- Zn2GeSiN4 (Pc): SevenNet-0 (machine-learned potential) V/N 11.1 Å3/atom
- Sn3Ge2Si (Cm): PBEsol V/N 27.8 Å3/atom